Calculated properties

We ran r2SCAN on S at the coincidence interface of Cu(111) with N-terminated TiN(111) (one solute atom per 0.66 nm², matched at 4:3 surface cells, rotated by 30°, TiN strained by -2.4% and -2.4%) (remark: not checked against measurements; an idealized interface, with no sites tried inside the TiN) and found that its lowest segregation energy, referenced to a substitutional site in bulk Cu (negative values favour segregation) is -0.07 eV.
When Hf at the Σ5 (310)[001] symmetric tilt grain boundary in fcc Cu (substituting on the most open Cu site, one solute atom per 0.81 nm²) is calculated with r2SCAN (remark: this method missed its lab check), the solute binding energy relative to a substitutional site in bulk Cu, negative if bound is -1.52 eV.
We ran r2SCAN on Hf at the Cu(111)/bcc Ta(110) coincidence interface (substituting for Cu 3.1 Å from the interface plane, one solute atom per 0.78 nm², matched at 14:10 surface cells, rotated by 10.2°, Ta strained by 3.1% and -2.7%) (remark: not checked against measurements; an idealized interface, with no sites tried inside the Ta) and found that its solute binding energy relative to a substitutional site in bulk Cu, negative if bound is -0.38 eV.
We ran PBEsol on Cl at the coincidence boundary between Cu (111) and 3C-SiC (-1-1-1) terminated by C (one solute atom per 0.72 nm², matched at 13:9 surface cells, rotated by 13.9°, SiC strained by -1.4% and -1.4%) (remark: not checked against measurements; an idealized interface, with no sites tried inside the SiC) and found that its lowest segregation energy, referenced to a substitutional site in bulk Cu (negative values favour segregation) is -0.75 eV.